First-principles data

r2SCAN+rVV10 run on Cs(110) (Im3̄m)/Na₂PtO₂(001) (Immm) finished: shortest distance across = 3.03 Å, interface dipole = 0.89 eV
r2SCAN+rVV10 run on TaAs(103) (I4₁md)/Sr₂Ge(001) (Pnma) finished: shortest distance across = 2.55 Å, interface dipole = 2.49 eV
r2SCAN+rVV10 run on TmIn₃(111) (Pm3̄m)/ZrSe₂(0001) (P3̄m1) finished: shortest distance across = 2.92 Å, interface dipole = -1.15 eV
r2SCAN+rVV10 run on Fd-3m LaMg2(100) on P63/mmc BaAgP(10-10) finished: shortest distance across = 2.53 Å, interface dipole = -0.15 eV
r2SCAN+rVV10 run on P63/mmc NiSb(10-10) on Pnma Ca2SiO4(010) finished: shortest distance across = 2.08 Å, interface dipole = 1.48 eV
r2SCAN+rVV10 run on Ta(110) (Im3̄m)/SrSiO₃(111̄) (C2/c) finished: shortest distance across = 2.04 Å, interface dipole = 1.73 eV
r2SCAN+rVV10 run on R-3m Ti5Al2C3(0001) on R-3m Bi2Se3(0001) finished: shortest distance across = 2.51 Å, interface dipole = -0.71 eV
r2SCAN+rVV10 run on NdMg₂(100) (Fd3̄m)/AlP(100) (F4̄3m) finished: shortest distance across = 2.53 Å, interface dipole = -2.23 eV